Simulation summary

| formula | space group | functional | heat of formation [eV atom⁻¹] |
|---|---|---|---|
| Ag5S3Tl | P63/mcm | DFT (PBE) | -0.1 |
| Mn3Fe2Se6 | C2 | r2SCAN meta-GGA | -0.7 |
| CrHV | P4/nmm | DFT (PBE) | -0.1 |
| Nb4Ti | I4/m | DFT (PBEsol) | 0.0 |